First-principles data

Compound  Space group  Case  Theory  Remark  Result
GaAs  F-43m  ordered alloy with C on 1 of 8 Ga sites, neutral Ga7CAs8 cell of symmetry F-43m, in tension along [111], other stresses relaxed  DFT (r2SCAN)  run without spin, though a magnetic state lies lower at the highest stress  bond distance r_C–As (bond with the largest elongation, ε_tensile = 0%) 2.196 Å; bond distance r_C–As (bond with the largest elongation, ε_tensile = 1%) 2.224 Å; bond distance r_C–As (bond with the largest elongation, ε_tensile = 2.5%) 2.278 Å; bond distance r_C–As (bond with the largest elongation, ε_tensile = 5%) 2.436 Å; bond distance r_C–As (bond with the largest elongation, ε_tensile = 6.2%) 2.591 Å; bond distance r_C–As (bond with the largest elongation, ε_tensile = 7.5%) 2.759 Å
In-Ga-Zn oxide (amorphous, 1:3:2 metal atomic ratio)  -  Ga atom (with a share of the trapped electrons; neighbours O at 1.84, 1.85 and 1.87 Å; nearest metal In at 2.70 Å; 1.59 Å from the defect) at an O vacancy (charge 0; the missing O was bonded to 2 In and 1 Ga; nearest metals Ga at 1.6 Å, In at 1.7 Å, In at 2.2 Å, Zn at 2.7 Å and Ga at 2.7 Å)  HSE06 on r²SCAN geometries  such values missed their lab check; a learned potential made the glass  ⁷¹Ga QCC (C_Q) -8.3 MHz; η (EFG) 0.78
monoclinic HfO2  P21/c  interstitial B, net spin 0 μB at charge -1 and 1 μB at charge -2  hybrid DFT (HSE06)  one charge is never the lowest (negative U)  mass-weighted lattice relaxation ΔQ between the -1 and -2 charge states 3.47 amu^½ Å; largest atomic displacement between the -1 and -2 charge states 0.40 Å
Ag at the [1-10] Σ19 (116) symmetric tilt grain boundary in bcc Mo  -  segregation site: most open Mo, boundary area per solute atom = 0.61 nm²  DFT (r2SCAN)  this method missed its lab check  energy change on moving the solute from a substitutional site in bulk Mo to the segregation site -1.33 eV
4L MoS2 (AbA/BcB/CaC/AbA)  -  sites labeled bottom to top, uppercase for anions, external vertical field D/ε0, upward taken as positive, frozen geometry, potential in the vacuum above minus that below, external linear potential removed  DFT (LDA)  not checked against measurements  electrostatic potential jump at a displacement field of 2 V/nm 3917.2 mV
amorphous In-Zn oxide (In:Zn = 1:2)  -  Zn atom (neighbours O at 1.86 and 1.89 Å; nearest metal In at 3.01 Å; 1.89 Å from the defect) at an O vacancy (charge +1; the missing O was bonded to 1 In and 3 Zn; nearest metals Zn at 1.9 Å, Zn at 2.5 Å, In at 2.5 Å, Zn at 2.7 Å and Zn at 3.0 Å)  LAK on r²SCAN geometries  a learned potential made the glass; this form is never the stable one in HSE06  s-projected atomic spin population (PAW sphere) 0.058 electrons; atomic p spin population (PAW sphere) 0.052 electrons; d spin density integrated over the atom's PAW sphere 0.009 electrons
electron-induced heterolytic cleavage of gas-phase SbS into the Sb cation and the S anion  -  -  B2GP-PLYP-D3(BJ)//ωB97X-D3(BJ)  not checked against measurements; an atom's spin-orbit lowering may be too small  reaction threshold energy from thermochemistry at 0 K 10.19 eV
gaseous TaCl2Br  -  name: bromodichlorotantalum  ωB97M-V//ωB97X-D3(BJ)  a ground state's spin is unsure  ΔE for cation relaxation from the neutral equilibrium structure -0.30 eV; E(anion//anion) − E(anion//neutral) -0.24 eV
N_O in amorphous In-Ga-Zn-O (In:Ga:Zn = 1:1:2)  -  O site originally coordinated by Zn (1.97 Å) and three In (2.12, 2.17 and 2.30 Å)  hybrid DFT (HSE06)  a learned potential made the glass; not checked against measurements, and a related check on crystals missed; a single hole may be bound too weakly; one site in one model  effective two-electron correlation energy (U_eff) -0.31 eV
zinc-blende Ge0.5Si0.5  -  point defect Zn_Si, modeled as ordered, q = -2 defects at 1E20/cm³, no phonon scattering by electrons or holes  HSE06 (partly with r²SCAN force constants) + T-matrix and Boltzmann transport  the same calculation in r2SCAN missed its lab check on dopants that give free carriers; the real, disordered material conducts heat much less well  phonon thermal conductivity kph at 300 K for a Casimir length of 20 nm 8.03 W/m-K; phonon thermal conductivity kph at 300 K for a Casimir length of 100 nm 16.8 W/m-K; phonon thermal conductivity kph at 300 K for a Casimir length of 1000 nm 32.1 W/m-K
hydroxylated monoclinic ZrO2(-111) with 4.5 bridging OH nm⁻²  -  reaction O-[C3H9Si]* + MoCl5 → O-MoCl4* + [C3H9Si]Cl at a full inhibitor layer of (dimethylamino)trimethylsilane (bound by SiMe3(NMe2) + H* → SiC3H9* + C2H7N; 3.0 per nm²), less one molecule per cell,, 1.33 nm² supercell  r²SCAN+rVV10  an unconfirmed saddle; other bonds change too  d(Si–Cl) of the reacting pair at the TS 2.39 Å; d(Mo–O) of the reacting pair at the TS 1.75 Å; d(Si–O) of the reacting pair at the TS 1.99 Å; d(Mo–Cl) of the reacting pair at the TS 2.52 Å
Ru(0001) with adsorbed CH3CHC(O)CHCCHC  -  -  rev-vdW-DF2  -  nearest surface Ru distance from adsorbate C 2.00 Å; nearest surface Ru distance from adsorbate O 2.04 Å; max. C-C bond length (adsorbate) 1.51 Å; intramolecular C–O bond length of the adsorbed species 1.32 Å
process POF(g) + e⁻ → PO(g) + F⁺(g) + 2e⁻  -  -  CCSD(T)//ωB97X-D3(BJ)  not checked against measurements  reaction threshold energy from thermochemistry at 0 K 22.91 eV
amorphous InGaZnO4  -  O atom (bonded to 1 In and 2 Ga; 2.83 Å from the defect) at an O vacancy (charge 0; the missing O was bonded to 3 In and 1 Ga; nearest metals In at 1.5 Å, In at 2.1 Å, Ga at 2.5 Å, In at 2.8 Å and Ga at 3.5 Å)  LAK on r²SCAN geometries  such values missed their lab check; a learned potential made the glass  ¹⁷O NMR quadrupolar coupling parameter C_Q 4.78 MHz
rutile TiO2  P4_2/mnm  point defect W_i  r²SCAN with HSE06 band edges  a lower state may be missing; the guest may have taken a host atom's site; spin-orbit coupling matters here, and is left out; less sure for a partly filled d or f shell; an unsure finite-size correction; the host's gap is unsure  transition level ε(+4/+6) measured from the VBM 2.66 eV; transition level ε(+4/+6) measured down from the CBM 0.72 eV
NbP  I4_1md  freestanding NW (wire axis ∥ [100], D = 0.99 nm), 16 atoms/cell, cell formula Nb8P8, 300 K, I ∥ wire axis  DFT (r2SCAN)  not checked against measurements; magnetic here, unlike the bulk, perhaps spuriously  conductance in the ballistic limit 2.92 G₀; ballistic conductance per unit cross-sectional area 0.294 ×10¹⁵ S/m²; ballistic conductance per unit area relative to bulk 4.88; electrical conductivity normalized to the bulk value for the same constant relaxation time 2.52; majority-spin fraction of the ballistic conductance 66 %
clean C54-TiSi2(001)  -  Ta atom (in C8H24N4Ta; bonded to 4 N, and to 2 Si of the surface) of reacted Ta(NMe2)5 (split into C8H24N4Ta (on Si and Ti) and C2H6N (on Ti)), surface concentration Γ = 0.64 nm⁻²  r²SCAN+rVV10  the thin slab distorts; the surface is metastable, as it has a lower form; other products may be lower  shortest Ta–N bond length 2.03 Å; maximum Ta–N bond length 2.31 Å; minimum adsorbate–substrate bond length d(Ta–Si) 2.62 Å; longest Ta–Si(surf) bond length 2.64 Å; height above the topmost non-hydrogen atom of the adsorbate-free surface 2.2 Å
bare Cu(111) surface  -  H2O adsorbed on a full inhibitor layer of acetylacetone (enol) (bound by Hacac → C5H7O2* + ½ H2; 2.7 per nm²), 1.48 nm² supercell  r²SCAN+rVV10  includes a rearrangement of the surface  shortest O–Cu distance between the molecule and the surface (O in the molecule, Cu in the surface) 2.08 Å; shortest H–O distance between the molecule and the surface (H in the molecule, O in the surface) 1.61 Å; max. Δd/d0 of the molecule's O-H bonds on adsorption 4 %; net Bader charge on the adsorbed molecule 0.01 e
amorphous RuO2 film on Ru(0001) bearing 3.8 OH/nm² (model of the native oxide on Ru)  -  reaction O-H* + Ru(tmm)(CO)3 → O-Ru(CO)3(tmm·H)* (Ru(tmm)(CO)3 = tricarbonyl(trimethylenemethane)ruthenium) at a full inhibitor layer of bis(dimethylamino)dimethylsilane (bound by SiMe2(NMe2)2 + H* → SiC4H12N* + C2H7N; 1.9 per nm²), less one molecule per cell,, 1.57 nm² periodic slab, gas held at 10 Pa  transition-state theory on optB88-vdW//r²SCAN+rVV10  not checked against measurements; from a constrained structure, not a true saddle; its electronic state is in doubt; one patch of a glass that a learned potential made; other bonds change too; the true top may be higher; with estimated vibrations  lg(k_rev/s⁻¹), T = 250 °C 3.9
amorphous SiO2 with 4.1 Si-CH3 groups/nm²  -  C atom (in a molecule with no bond to the surface; bonded to 3 F and C) of intact adsorbed CF3COOH, surface concentration Γ = 0.69 nm⁻²  PBEsol ΔSCF on r²SCAN+rVV10 geometries  not checked against measurements; one small patch, and a learned potential made the glass  C 1s binding energy shift relative to C bonded to 3 F and C in gas-phase CF3COOH -1.39 eV
gaseous InMe(iPr)  -  name: isopropyl(methyl)indium  binary-encounter-Bethe (BEB) theory on Hartree-Fock orbitals with an ωB97M-V threshold  not checked against measurements  peak total electron-impact ionisation cross-section 15.9 Å²; incident electron energy at maximum ionization cross section 72 eV
Ag_5/O-TiN(111) (full O layer on the next N sites)  -  lowest-energy structure found, unreacted with the surface  r²SCAN+rVV10  this method missed its lab check; an idealized termination  Eb/n relative to isolated adatoms (positive = attractive) 0.64 eV; E_detach (one atom to an isolated adatom) 0.63 eV; formation energy per atom with respect to bulk metal 1.25 eV; cohesive energy per atom of the adsorbed cluster, including its bonding to the surface, vs. free atoms (positive = bound) 1.92 eV; fragmentation energy into adsorbed clusters of 3 and 2 atoms 1.17 eV
Ni(111) with adsorbed CH3CH(CH3)NCHCNC(CH2)CH2  -  -  rev-vdW-DF2  -  nearest surface Ni distance from adsorbate C 1.89 Å; nearest surface Ni distance from adsorbate N 1.93 Å; max. C-C bond length (adsorbate) 1.53 Å; longest C–N bond in the adsorbed species 1.50 Å
gas-phase dissociative ionization e⁻ + GaH2(NHMe) → GaH2 + NHMe⁺ (rearranged) + 2 e⁻  -  -  ωB97M-V//ωB97X-D3(BJ)  not checked against measurements  reaction threshold energy from thermochemistry at 0 K 9.60 eV